DFT results

| compound | space group | case | functional | conduction-band effective mass [m_e] |
|---|---|---|---|---|
| ScInF₆ | R3̄, no. 148 | - | r²SCAN+rVV10, without spin-orbit coupling, over all directions | 0.70 |
| SrGe2O5 | C2/c | - | r²SCAN, without spin-orbit coupling, over all directions | 0.45 |
| CaMg₂As₂ | P3̄m1, no. 164 | - | r²SCAN, without spin-orbit coupling, over all directions | 0.41 |
| LuInO₃ | P6₃cm, no. 185 | - | r²SCAN, without spin-orbit coupling, over all directions | 0.36 |
| CaReN₃ | C2/c, no. 15 | - | r²SCAN, without spin-orbit coupling, over all directions | 2.48 |
| Zn₂GeSiP₄ | I4̄, no. 82 | carriers: electrons | HSE06 with spin-orbit coupling where it matters, over all directions | 0.61 |
| Bi14MoO24 | P1 | - | r2SCAN | 1.19 |
| Ca₄Bi₂O₉ | P3̄c1, no. 165 | - | r2SCAN | 0.53 |
| DyAgTe2 | P-421m | - | r²SCAN, over all directions | 0.49 |
| CdZnGe₂P₄ | I4̄, no. 82 | carriers: electrons | HSE06 with spin-orbit coupling where it matters, over all directions | 0.26 |
| Bi2Ge2S5 | Pnma | - | r²SCAN+rVV10, without spin-orbit coupling, over all directions | 0.46 |
| ordered Ga₀.₇₅Al₀.₂₅N | Pm, no. 6 | - | r2SCAN | 0.23 |
| CaPb₃Te₄ | R3̄m, no. 166 | - | r²SCAN+rVV10, without spin-orbit coupling, over all directions | 0.27 |
| ordered Mg₀.₂₅Zn₀.₇₅Se | P4̄3m, no. 215 | - | r2SCAN | 0.15 |
| RhAsS | P2₁3, no. 198 | carriers: electrons | HSE06 with spin-orbit coupling where it matters, over all directions | 1.61 |
| Mg₂Sn₂AsP₃ | C2, no. 5 | - | HSE06 with spin-orbit coupling where it matters, over all directions | 0.16 |
| Ta2SbO6F | Imma | - | HSE06 with spin-orbit coupling where it matters, over all directions | 0.63 |
| CsCl₃ | Pnma, no. 62 | - | r2SCAN | 39.24 |
| TlSrCl₃ | Cmcm, no. 63 | - | HSE06 with spin-orbit coupling where it matters, over all directions | 0.65 |
| AgGaSnSe4 | I-4 | - | HSE06 with spin-orbit coupling where it matters, over all directions | 0.19 |
| V₂O₅ | Pnma, no. 62 | - | r²SCAN+rVV10, without spin-orbit coupling, over all directions | 3.63 |
| ullmannite-type IrSbSe | - | - | HSE06 with spin-orbit coupling where it matters, over all directions | 1.57 |
| ordered In₁.₅Ga₀.₅O₃ | R3̄, no. 148 | - | r²SCAN+rVV10, without spin-orbit coupling, over all directions | 0.22 |
| Cu₂ZnSiSe₂S₂ | C2, no. 5 | - | HSE06 with spin-orbit coupling where it matters, over all directions | 0.22 |
| BaPb₃Te₄ | Cmmm, no. 65 | - | r²SCAN+rVV10, without spin-orbit coupling, over all directions | 0.18 |
| Sn₂IF₃ | C222₁, no. 20 | - | HSE06 with spin-orbit coupling where it matters, over all directions | 0.50 |
| SrWN₃ | P1, no. 1 | - | r²SCAN, without spin-orbit coupling, over all directions | 1.38 |
| SiTeS | P1̄, no. 2 | - | r²SCAN, without spin-orbit coupling, over all directions | 0.74 |
| GeS2 | I-42d | - | r2SCAN | 1.17 |
| Sr(N₃)₂ | Fddd, no. 70 | - | r2SCAN | 0.87 |
| CdZn3O4 | P3m1 | - | r2SCAN | 0.17 |
| Al₄CON₂ | Pmn2₁, no. 31 | - | r²SCAN, without spin-orbit coupling, over all directions | 0.31 |